r²SCAN+rVV10 predicts that orthorhombic Cs$_2$ZrSe$_3$ (Cmcm, #63) has a net moment of 0.00 μB/atom. DFT (r2SCAN) predicts that orthorhombic Y$_2$MgRh$_2$ (Immm, #71) has a net moment of 0.00 μB/atom. r²SCAN+rVV10 gives Nd3Dy (P63/mmc) a volume of 34.6 Å³/atom. r²SCAN+rVV10 predicts that the (011) orthorhombic Ag$_3$SeF$_2$ surface (Immm, #71) has a surface energy of 0.62 J/m2. DFT (r2SCAN) gives the (331) D03 Fe$_3$Ga surface (Fm-3m, #225) a work function of 4.32 eV. DFT (r2SCAN) gives chalcopyrite CaGeN$_2$ a volume of 13.2 Å³/atom. DFT (r2SCAN) gives the (0001) trigonal Rh$_2$AlSi$_2$ surface (P-3m1, #164) a work function of 4.94 eV. r²SCAN+rVV10 predicts that the (11-20) trigonal Zn$_5$Te$_4$Se surface (P3m1, #156) has a surface energy of 0.38 J/m2.